DFT results

We ran PBEsol on HSE06 geometries on the point defect N_O in cubic yttrium oxide (charge 0, spin 1/2, about C1 symmetry, nucleus: O with 4 Y at 2.22 to 2.34 Å, 4.6 Å from the atom with the most spin) and found that its ¹⁷O isotropic hyperfine coupling constant is -6.33 MHz, its ¹⁷O axial hyperfine parameter b with A∥ = a + 2b is -4.49 MHz, its ¹⁷O quadrupole coupling constant is -0.57 MHz and its Voronoi spin population of the atom is 0.029 electrons. We ran r2SCAN on an unsupported (100) film with a thickness of 2.41 nm, made of cubic cobalt monosilicide (CoSi) (P213, no. 198) (thickness 44 atomic layers, two mixed Co/Si surfaces, each cut 0.87 Å above the underlying Co/Si layer) (remark: magnetic here, unlike the bulk, perhaps spuriously; functionals differ widely on its moments) and found that its density of states at the Fermi level is 0.209 states/(eV atom). When a Zn atom (bonded to 4 O; 2.75 Å from the defect) at interstitial H (charge +1; as a hydroxyl; nearest metals Zn at 2.3 Å, In at 2.7 Å, Zn at 2.7 Å, Zn at 2.8 Å and In at 2.8 Å) in amorphous indium-zinc oxide (1:3 In:Zn) is calculated with LAK on r²SCAN geometries (remark: such values missed their lab check; a learned potential made the glass), the C_Q(⁶⁷Zn) is 19.0 MHz. We ran HSE06 on an O dangling bond (backed by one Si) with Cl in place of the O near the interface of SiO2 on the polar faces of 4H-SiC (depth 3.3 Å in a-SiO2 from interface 1, on Si-face 4H-SiC (0001)) (remark: one site in one model; shallow levels aren't counted) and found that its charge state of lowest formation energy for E_F from E_v to E_c of 4H-SiC is 0.00 e. When the gas-phase dissociation Hf(NMe2)(OH)⁻ → Hf(OH) + NMe2⁻ is calculated with ωB97M-V//ωB97X-D3(BJ) (remark: not checked against measurements), the fragmentation energy at 0 K is 3.43 eV. We ran transition-state theory with Eckart tunneling on PBE0-D3(BJ)//ωB97X-D3(BJ) on the reaction of MoO2Br2 with H2O2 to form MoO2(OOH)Br and HBr in the gas phase (remark: the same calculation in ωB97M-V missed its lab check on rates) and found that its log10 of the bimolecular rate constant in cm³/(molecule·s) at 100 °C (high-pressure limit) is -20.8, its log10 of the bimolecular rate constant in cm³/(molecule·s) at 200 °C (high-pressure limit) is -19.5, its log10 of the bimolecular rate constant in cm³/(molecule·s) at 300 °C (high-pressure limit) is -18.7 and its log10 of the bimolecular rate constant in cm³/(molecule·s) at 400 °C (high-pressure limit) is -18.0. We ran rev-vdW-DF2 on the band of the symmetric N-C stretch of CH3 bonded to N (mixed with the rock of CH3 bonded to N; 4 modes per cell) at the reacting site after the step Hf(NMe2)4 → Hf(NMe2)3* + NMe2* on bare Ru(0001) surface (A_cell = 1.0 nm²) (remark: not checked against measurements; the product may have lower forms) and found that its IR intensity per cell from the dynamic dipole normal to the surface is 47 km/mol. We ran ωB97M-V//ωB97X-D3(BJ) on gaseous Ru(EtCp)Et⁺ (cation of: ethyl(ethylcyclopentadienyl)ruthenium) and found that its GS spin multiplicity is 2. When an F atom (bonded to B; accepting 2 H bonds from O) of intact adsorbed BF3 on amorphous SiO2 with a surface OH density of 4.1 nm⁻² (adsorption density 0.69 nm⁻²) is calculated with r²SCAN ΔSCF on r²SCAN+rVV10 geometries (remark: its lab check passed, but had no case like this; one small patch, and a learned potential made the glass; the surface is metastable, as it has a lower form; at best metastable, as a reacted form is lower), the F 1s binding energy (referenced to the vacuum level of the adsorbate-free surface, calibrated to one measured line) is 692.41 eV. When Ni(iPr-amd)2 adsorbed on Al/Ni-terminated NiAl(110) (iPr-amd: N,N'-diisopropylacetamidinate) is calculated with detailed balance with unit sticking on r²SCAN+rVV10//rev-vdW-DF2 (remark: the same calculation in rev-vdW-DF2 missed its lab check on binding energies), the log10 of the thermal desorption rate constant k_des in s⁻¹ at 200 °C is -1.9, the log10 of the thermal desorption rate constant k_des in s⁻¹ at 300 °C is 2.2 and the log10 of the thermal desorption rate constant k_des in s⁻¹ at 400 °C is 5.0. We ran PBE0-D3(BJ)//ωB97X-D3(BJ) on the polar dissociation of an isolated RuH2 molecule to RuH⁺ and H⁻ by electron impact (remark: not checked against measurements; a ground state's spin is unsure) and found that its thermodynamic threshold energy at 0 K is 10.19 eV. When LaRh3 (R-3m) (r2SCAN structure) is calculated with r²SCAN + Boltzmann transport with a constant mean free path (remark: not checked against measurements), the relative resistivity change in a transverse magnetic field (orbital effect, averaged over three axes, B times mean free path of 100 T nm) is 3.0 %, the relative resistivity change in a transverse magnetic field (orbital effect, averaged over three axes, B times mean free path of 1000 T nm) is 64 %, the relative resistivity change from orbital motion in a longitudinal magnetic field, averaged over three axes at Bℓ = 100 T nm is 1.3 % and the relative resistivity change from orbital motion in a longitudinal magnetic field, averaged over three axes at Bℓ = 1000 T nm is 22 %.